DFT results

NbPdPt in Imm2 | DFT-r2SCAN | number of electrons in occupied 4d states per Nb atom 4.1 | Nb 4d-band center vs. E$_F$ (occupied states) -2.75 eV | number of electrons in occupied 4d states per Pd atom 9.2 | Pd 4d-band center vs. E$_F$ (occupied states) -3.41 eV | number of electrons in occupied 5d states per Pt atom 8.9 | Pt 5d-band center vs. E$_F$ (occupied states) -3.76 eV
Ni$_6$Si$_5$ in P2$_1$/m | DFT-r2SCAN | shear modulus G 75.3 GPa | E 198 GPa | transverse contraction ratio 0.31 | ρ$_{calc}$ 6.22 g/cm3 | bulk modulus B 171 GPa | universal anisotropy index A^U 3.1